First-principles data

Within MVS, a (110) slab of TiMo2 [I4/mmm] (8.8 Å film) is found to have an E_vac − E_F of 4.56 eV. Within hybrid DFT (HSE06), a (11-20) film of YPd2Sb (about 11 Å thick (on the ordered crystal's own axes), with Au for the outermost Pd) (remark: doubtful: this k-mesh is coarse for a metal) is found to have an E_vac − E_F of 4.42 eV. Within r2SCAN+SOC, a (010) slab of Mo3GeSi5 [Imm2] (19.3 Å film) is found to have an E_vac − E_F of 4.76 eV. Within DFT (PBEsol), a (001) slab of Nb2Pt3 [Immm] (14.2 Å film) is found to have an E_vac − E_F of 5.31 eV. Within DFT-LDA, the (010) surface of V3B4 [Immm] (7.5 Å film) is found to have an E_vac − E_F of 4.85 eV. Within r2SCAN+rVV10, a (110) slab of PtNiSb4 [P2/m] (9.5 Å film) is found to have an E_vac − E_F of 4.73 eV. Within HSE12s, a (11-20) slab of BaYPt2P2 [P-3m1] (8.2 Å film) is found to have an E_vac − E_F of 3.79 eV. The (10-10) surface of Mg2Cu3P [P63/mmc] (4.3 Å film) was studied in DFT (PBEsol), where its E_vac − E_F equals 3.84 eV. A (100) slab of Sr2PtZn [P21/m] (17.3 Å film) was studied in DFT (r2SCAN), where its E_vac − E_F equals 2.98 eV. Within r2SCAN+D3(BJ)+SOC, a (110) slab of V2MoAu [P4/mmm] (4.4 Å film) is found to have an E_vac − E_F of 4.58 eV. A thin (110)-oriented layer of Pd8ZnIn2 (about 12 Å thick (on the ordered crystal's own axes), with Hg for the outermost In) was studied in DFT (PBEsol), where its E_vac − E_F equals 4.75 eV. A (110) slab of RuIr4Co3 [P4/mmm] (9.3 Å film) was studied in DFT (PBEsol) (remark: doubtful), where its E_vac − E_F equals 5.31 eV. A (111) slab of Fr2WBr6 [Fm-3m] (12.3 Å film) was studied in DFT (PBEsol), where its E_vac − E_F equals 4.00 eV. Within DFT-LDA, the (001) surface of VGa2Al8 [P-1] (6.9 Å film) is found to have an E_vac − E_F of 4.57 eV. Within DFT (PBEsol), a (110) slab of FeCr2Se4 [C2/m] (13.6 Å film) is found to have an E_vac − E_F of 4.80 eV. As_{S} in a sheet of ordered HfS0.5Se1.5 (25% As) was studied in DFT (PBEsol) (remark: doubtful), where its E_vac − E_F equals 5.72 eV. Within WC, a thin (11-20)-oriented layer of Ba2AgSi (about 9 Å thick (on the ordered crystal's own axes)) is found to have an E_vac − E_F of 2.51 eV. A (101) slab of ThFe2Ge2 [I4/mmm] (11.3 Å film) was studied in HSE03, where its E_vac − E_F equals 4.59 eV. Within DFT (r2SCAN), a (010) slab of V3C [Cmcm] (12.6 Å film) is found to have an E_vac − E_F of 4.33 eV. The (110) surface of MoIr [P4/mmm] (5.8 Å film) was studied in SCAN+rVV10, where its E_vac − E_F equals 4.83 eV. A (001) film of LaIrGe2 (about 9 Å thick) was studied in BEEF-vdW, where its E_vac − E_F equals 4.18 eV. Within r2SCAN+D4, the (100) surface of AgGa2AsSe2 [I-4m2] (6.0 Å film) (remark: doubtful) is found to have an E_vac − E_F of 4.68 eV. Within DFT (PBEsol), a (100) slab of MnAu2Ag6 [C2/m] (11.7 Å film) is found to have an E_vac − E_F of 4.27 eV. Within DFT (r2SCAN), the (10-10) surface of CaAuAl [P-62m] (18.5 Å film) is found to have an E_vac − E_F of 2.66 eV. Within HSEsol, a (100) slab of CaZnGa3 [I4mm] (8.3 Å film) is found to have an E_vac − E_F of 4.07 eV. A (110) slab of Ni2Zr2Ge3 [Cmcm] (7.6 Å film) was studied in DFT-LDA, where its E_vac − E_F equals 3.81 eV. Within r2SCAN+D3(BJ), a (11-20) slab of Nb2WTiC4 [R3m] (7.7 Å film) is found to have an E_vac − E_F of 3.89 eV. A (010) slab of Ti3Ru3Ni2Al2 [Amm2] (6.2 Å film) was studied in HSEsol, where its E_vac − E_F equals 4.60 eV. Within WC, a (311) slab of L12 Ag3In (5.0 Å film) is found to have an E_vac − E_F of 4.24 eV. A (001) slab of Sc2Ni6Si [C2/m] (10.7 Å film) was studied in hybrid DFT (HSE06), where its E_vac − E_F equals 4.39 eV. The (110) surface of Ti8Ir2Ga [C2/m] (12.3 Å film) was studied in DFT-LDA, where its E_vac − E_F equals 3.02 eV. Within r2SCAN+D3(BJ), the (11-20) surface of CaCuZnAl [R3m] (8.5 Å film) is found to have an E_vac − E_F of 4.03 eV.